Calculated properties

At the PBEsol on r2SCAN+rVV10 geometries level, a free-standing (111) film of 5 cation layers cut from polar orthorhombic (Pca21) HfO2 (polar axis c, at -3% biaxial strain, with 1 × (OH⁻ added on the positive face and H⁺ added on the negative face) per 42 Å² cell) (remark: not checked against measurements) shows a surface energy γ (mean of both faces, relative to the equally strained crystal and free H2O at 0 K) of 0.8 J/m2, an energy relative to the bulk monoclinic (P21/c) phase without strain and free H2O at 0 K of 354.3 meV per cation and a ΔE_bulk of the parent crystal at the same strain vs. the strain-free m-phase (P21/c) of 143.3 meV per cation.